Computed values

At the r²SCAN level, ZnInSbTe [#160] (at the lattice parameters of ZnInAsTe) shows a CBM effective mass of 0.12 m₀.